Computed values

Q: What does DFT (PBEsol) give for NbRu3 [P63/mmc]?
A: The density of states within about 0.2 eV of the Fermi level is 1.331 states/eV per atom.

Q: What does r2SCAN meta-GGA give for the (10-10) surface of Ta3V3Rh2 [R32] (4.0 Å film)?
A: The mean distance to the nearest neighbour is 2.452 Å, the distance between the film's outermost nuclei is 2.826 Å and the shortest distance between two atoms is 2.310 Å.

Task: estimate the PET-OMAD-S (machine-learned potential) result for Al<sub>2</sub>Nb<sub>2</sub>C<sub>3</sub> [C2/m].
Answer: volume 11.6 Å³/atom

Task: estimate the r2SCAN meta-GGA result for Y<sub>2</sub>GeSb (001) [Cmcm] (6.1 Å film).
Answer: surface energy 1.13 J/m2

Q: What does r2SCAN+rVV10 give for In incorporated on the Sn sublattice (11-fold site) in LaRhSn<sub>5</sub> [P4/mmm] (1 in 20) (remark: doubtful: the cells may differ in a second way, such as a distortion that only some of them made, so their differences needn't come from the stated change)?
A: The substitution energy is -0.38 eV.

Task: estimate the rev-vdW-DF2 result for Ge incorporated on the Pb sublattice (site 1 of 3) in Pb<sub>4</sub>Sn<sub>4</sub>Se<sub>3</sub>Te<sub>5</sub> [Cm] (1 in 8).
Answer: calculated widest gap near the Fermi level 0.447 eV and calculated gap between filled and empty levels 0.447 eV

Q: What does r2SCAN meta-GGA give for Ru<sub>4</sub>Co<sub>5</sub> [I4/mmm]?
A: The net moment is 1.15 μB/atom.

Task: estimate the HSE06 hybrid DFT result for Nb incorporated on the Mo sublattice in Ti<sub>2</sub>Mo<sub>2</sub>Rh [I4/mmm] (1 in 10).
Answer: substitution energy 0.21 eV

Task: estimate the HSE06 hybrid DFT result for beta-bismuth ferrite (001) (5.4 Å film) (remark: not the ground state).
Answer: electron affinity 2.67 eV

Q: What does r2SCAN meta-GGA give for In incorporated on the Zr sublattice in ZrMo<sub>2</sub>SiC<sub>4</sub> [P3m1] (1 in 4)?
A: The lattice constant a is 3.424 Å, the lattice constant c is 10.22 Å, the mean distance from the doped site to its 4 nearest neighbours is 2.240 Å and the change in volume per atom is 0.530 %.

Task: estimate the DFT (PBEsol) result for MgY<sub>2</sub>Te<sub>4</sub> (001) [C2/m] (13.1 Å film).
Answer: surface energy 1.04 J/m2

Task: estimate the DFT-LDA result for HfFeGe (100) [P4/nmm] (9.6 Å film).
Answer: net moment 0.15 μB/atom